{"formula": "NiPd2Zn3", "sg": "P4/mmm", "case": "(103) facet, terminated by NiPd2Zn3 over NiPd2Zn3", "xc": "r2SCAN meta-GGA", "vertical relaxation of surface zinc (negative towards the centre of the slab) [Å]": 0.08, "vertical relaxation of surface palladium (negative towards the centre of the slab) [Å]": -0.07, "vertical relaxation of surface nickel (negative towards the centre of the slab) [Å]": -0.24}